Calculated properties

With DFT-r2SCAN, we obtain for Au1 Y1 Zn11 in C2/m a g(EF) of 0.25 per eV per atom.
Calculations on Au1 Ge2 Ni1 in P-3m1 with DFT-r2SCAN yield a g(EF) of 0.41 per eV per atom.
Calculations on YMg2Ag in Cmcm with DFT-r2SCAN yield a g(EF) of 0.59 per eV per atom.
With DFT-r2SCAN, we obtain for Ge1 S3 Y4 in I4/mmm a g(EF) of 0.31 per eV per atom.
Calculations on Au1 Pd14 Sc1 in P4/mmm with DFT-r2SCAN yield a g(EF) of 1.26 per eV per atom.
Calculations on As3 Ca2 Mg1 Ni4 in P-4m2 with DFT-r2SCAN yield a g(EF) of 0.55 per eV per atom.
Calculations on Au3 Ba2 Bi1 Zn4 in P-4m2 with DFT-r2SCAN yield a g(EF) of 0.39 per eV per atom.
With DFT-r2SCAN, we obtain for Ag1 Zn11 Zr1 in C2/m a g(EF) of 0.20 per eV per atom.